{"formula": "ZrSSe", "sg": "No. 156", "xc": "PET-OMat-S+D3(BJ) (machine-learned potential)", "cell volume per atom [Å³/atom]": 23.2}
{"formula": "sodium copper sulfide (NaCuS)", "sg": "No. 129", "case": "ε_biax = +1% in the (001) plane", "xc": "HSE06 hybrid DFT", "theoretical E_gap [eV]": 1.64}
{"formula": "Mn-Ir-Cu compound Mn₂Ir₃Cu₃", "sg": "No. 115", "case": "pressurized to 15 GPa", "xc": "revPBE", "DOS within ~0.2 eV of EF [states/eV per atom]": 0.663, "spin polarisation of the electronic states near the Fermi level [%]": 38.84, "largest atomic spin magnetic moment [μ_B]": 2.970}
{"formula": "Na2VNO6", "sg": "R32", "xc": "DFT (PBEsol)", "volumetric mass density [g/cm3]": 2.506, "average nearest-neighbor distance ⟨dNN⟩ [Å]": 1.627, "a-axis lattice constant [Å]": 5.430, "c [Å]": 16.11, "V-site bond length averaged over the 3 nearest neighbours [Å]": 1.654}
{"formula": "ThCr2Si2-type BaRu2As2", "sg": "I4/mmm", "xc": "DFT (PBEsol)", "cell volume per atom [Å³/atom]": 20.7}
{"formula": "AsVSe₄", "sg": "No. 187", "case": "lattice parameters set to SbVSe₄ values", "xc": "DFT-LDA", "total magnetic moment per atom [μ_B/atom]": 0.14}
{"formula": "Ta-W compound TaW", "sg": "No. 65", "case": "under uniaxial strain of +3% in the [100] direction, other dimensions fixed", "xc": "PET-OMAD-S (machine-learned potential)", "wavenumber of the lowest-lying optical phonon at the Brillouin zone centre (negative if imaginary) [1/cm]": 122.9}
{"formula": "V2CoNiSi2", "sg": "R3m", "xc": "DFT (PBE)", "remark": "doubtful: it includes the strain energy of another functional's geometry", "formation energy per atom [eV per atom]": -0.41}
{"formula": "PbGeSi₄N₈", "sg": "No. 216", "xc": "DFT (PBE)", "harmonic mean of the directional hole effective masses [m_0]": 0.827}
{"formula": "Pt", "xc": "DFT (PBE)", "bulk modulus B [GPa]": 257, "measured": "bulk modulus = 282.7 GPa (fcc, 300 K)"}
{"formula": "alpha-Li₃N", "case": "uniaxial [0001] strain of +1%", "xc": "BLYP", "theoretical E_gap [eV]": 1.29, "measured": "unstrained Li3N (P6/mmm): band gap = 2.2 eV (300 K)"}
{"formula": "yttrium gallium aluminum nitride (YGaAl₂N₄)", "sg": "No. 156", "case": "lattice parameters set to InGaAl₂N₄ values", "xc": "GW (G0W0 from PBE)", "theoretical E_gap [eV]": 3.17}